Computed values

Compound	Symmetry	Method	E_form [eV atom⁻¹]
CdGa₂Ti	#123	MACE-MPA-0 (machine-learned potential)	-0.23